Simulation summary

Crystal	Space group	Method	Remark	Result
CsLiOsCl6	P312, no. 149	r2SCAN+rVV10 shifted to the HSE06 gap	-	calculated onset above band gap 0.06 eV; onset of direct absorption at 10 per μm 1.62 eV; direct absorption at 589 nm 0.00 per μm; efficiency of an ideal solar cell 0.5 μm thick by direct absorption 11.1 %
V2O3F3	P1	HSE06 hybrid DFT	-	calculated least direct gap 2.95 eV
BaSrMg2Sn2	P-3m1, no. 164	r2SCAN meta-GGA	-	states at the Fermi level per eV per atom of its element (Ba 5d) 0.18; states at the Fermi level per eV per atom of its element (Sr 4d) 0.11; states at the Fermi level per eV per atom of its element (Sn 5s) 0.004; states at the Fermi level per eV per atom of its element (Sn 5p) 0.098
AuTe2S	P-1, no. 2	r2SCAN+rVV10	-	interband ε2 (3 eV) 16; interband ε2 (5 eV) 6.0
Ba2Ir3CuSb4	P-4m2, no. 115	r2SCAN meta-GGA	-	states at Fermi level with spin-orbit coupling 0.52 per eV per atom
NdMnSbO	P4/nmm, no. 129	r2SCAN meta-GGA	-	bulk over shear modulus 1.85; longitudinal sound speed 4.18 km/s; transverse sound speed 2.34 km/s; mean sound speed 2.61 km/s; Debye temperature 282 K; minimum lattice thermal conductivity 0.65 W/(m K)
alpha-Se2Br2	-	HSE06 hybrid DFT	-	calculated least direct gap 2.59 eV; calculated band gap with spin-orbit coupling 2.16 eV
BaAu4In6	P-6m2, no. 187	r2SCAN meta-GGA	-	elastic constant (C11) 93.7 GPa; elastic constant (C12) 54.3 GPa; elastic constant (C13) 58.3 GPa; elastic constant (C33) 93.6 GPa; elastic constant (C44) 30.2 GPa
P2Se	Cm	r2SCAN+rVV10	-	bulk over shear modulus 1.82; longitudinal sound speed 3.38 km/s; transverse sound speed 1.91 km/s; mean sound speed 2.12 km/s; Debye temperature 216 K; minimum lattice thermal conductivity 0.47 W/(m K)
RaPuCl6	R-3, no. 148	r2SCAN+U	-	mean Bader charge (Ra) 1.71 e; mean Bader charge (Pu) 2.31 e; mean Bader charge (Cl) -0.67 e
HoBi2O4Br	P4/mmm, no. 123	r2SCAN meta-GGA	-	mean Bader charge (Ho) 2.25 e; mean Bader charge (Bi) 1.87 e; mean Bader charge (O) -1.32 e; mean Bader charge (Br) -0.72 e
MgNi7Sb2	I4/mmm, no. 139	r2SCAN meta-GGA	-	electrons per atom (filled shells, Ni 3d) 9.0; band centre from the Fermi level (filled shells, Ni 3d) -1.76 eV; electrons per atom (filled shells, Sb 5s) 1.6; band centre from the Fermi level (filled shells, Sb 5s) -10.33 eV; electrons per atom (filled shells, Sb 5p) 3.6; band centre from the Fermi level (filled shells, Sb 5p) -4.24 eV
CaRhGe	P4/nmm, no. 129	r2SCAN meta-GGA	-	interband ε2 (3 eV) 11; interband ε2 (5 eV) 6.4
CaCo4Ga8	I4/mmm, no. 139	r2SCAN meta-GGA	-	largest spin moment within a sphere 1.15 μB; best other order less best altermagnet -9.7 meV per magnetic atom
LaGaSn2	P4/mmm, no. 123	r2SCAN meta-GGA	metallic, and in good metals electrons carry most of the heat	bulk over shear modulus 1.69; longitudinal sound speed 3.88 km/s; transverse sound speed 2.23 km/s; mean sound speed 2.48 km/s; Debye temperature 249 K; minimum lattice thermal conductivity 0.53 W/(m K)
Tm3Ni13B2	P6/mmm, no. 191	r2SCAN meta-GGA	-	mean Bader basin volume (Tm) 14.1 Å³; mean Bader basin volume (Ni) 12.6 Å³; mean Bader basin volume (B) 7.6 Å³